HSE06 on r2SCAN+rVV10 geometries predicts that a T-phase (P42/nmc) ZrO$_2$ (001) film with 6 layers of metal ions and vacuum on both sides (hkl for a 3.6 × 3.6 × 5.2 Å cell, ε$_{biax}$ = +3%, bare, symmetry enforced) (remark: not checked against measurements; keeps its phase only while its symmetry is held; the k-mesh can miss a band edge) has an energy from the valence band maximum to the vacuum level (average of both surfaces) of 7.93 eV, a mean of the top- and bottom-surface EAs of 3.25 eV and a calculated band gap E$_g$ (counting any surface states) of 4.67 eV.

HSE06 on r2SCAN+rVV10 geometries gives a free-standing (110) film of 6 cation layers cut from polar orthorhombic (Pca21) Hf0.5Zr0.5O2 (polar axis c, Hf and Zr in alternate planes, bare) (remark: not checked against measurements; the k-mesh can miss a band edge) an energy from the valence band maximum to the vacuum level (average of both surfaces) of 6.55 eV, a mean of the top- and bottom-surface EAs of 1.42 eV and a calculated band gap E$_g$ (counting any surface states) of 5.13 eV.

one-shot HSE06 on r2SCAN+rVV10 orbitals and geometries predicts that a free-standing (001) film of 3 cation layers cut from polar orthorhombic (Pca21) HfO2 (polar axis c, 1×2 cell, with 1 × (O²⁻ added on the positive face and O²⁻ taken off on the negative face) per 52 Å² cell) (remark: not checked against measurements; it may have no barrier to the lower form; only metastable; the k-mesh can miss a band edge) has an ionization potential E$_{vac}$ − E$_{VBM}$ at the positively polarized surface of 8.75 eV, an ionization energy of the negative polar surface of 7.98 eV, a P+ surface electron affinity of 3.87 eV, a P− surface electron affinity of 3.10 eV and a calculated band gap E$_g$ (counting any surface states) of 4.88 eV.

r2SCAN+rVV10 predicts that a wurtzite GaN (10-10) slab model (space group P63mc, 6 cation layers, no substrate) (2×1 surface unit cell, area 33 Å², HF adsorbed on both sides, 3 on each) (remark: the same calculation in HSE06 missed its lab check; some molecules are loosely bound and turn easily; sensitive to the arrangement of H; the k-mesh can miss a band edge) has a bulk-referenced ionization potential (average of the two surfaces) of 8.16 eV.

r2SCAN+rVV10 gives a free-standing (10-10) film of 6 cation layers cut from wurtzite (P63mc) ZnO (2×1 cell, with 2 H2O taken up on each face per 34 Å² cell) (remark: the same calculation in HSE06 missed its lab check; sensitive to the arrangement of H; the k-mesh can miss a band edge) a bulk-referenced ionization potential (average of the two surfaces) of 5.77 eV.

r2SCAN+rVV10 predicts that a free-standing (11-20) film of 2 cation layers cut from α (corundum, R-3c) Ga2O3 (indexed on a 5.0 × 5.0 × 13.4 Å cell, bare) (remark: not checked against measurements; it may have no barrier to the lower form; only metastable; the k-mesh can miss a band edge) has an energy from the valence band maximum to the vacuum level (average of both surfaces) of 7.21 eV, a mean of the top- and bottom-surface EAs of 5.14 eV and a calculated band gap E$_g$ (counting any surface states) of 2.07 eV.

one-shot HSE06 on r2SCAN+rVV10 orbitals and geometries predicts that an unsupported 8-cation-layer slab model of the (01-12) surface of α-Al$_2$O$_3$ (corundum, R-3c) (indices referred to a 4.8 × 4.8 × 13.0 Å cell, in-plane lattice parameters optimized, as-cut areas used, clean surfaces) (remark: not checked against measurements; the k-mesh can miss a band edge) has an energy from the valence band maximum to the vacuum level (average of both surfaces) of 7.47 eV, a mean of the top- and bottom-surface EAs of 1.61 eV and a calculated band gap E$_g$ (counting any surface states) of 5.86 eV.

r2SCAN+rVV10 predicts that a free-standing (101)-oriented anatase TiO$_2$ film (I41/amd, 4 cation layers thick) (2×1 surface unit cell, area 39 Å², H$_2$O adsorbed on both sides, 5 on each) (remark: the same calculation in HSE06 missed its lab check; some molecules are loosely bound and turn easily; sensitive to the arrangement of H; the k-mesh can miss a band edge) has a bulk-referenced ionization potential (average of the two surfaces) of 6.95 eV.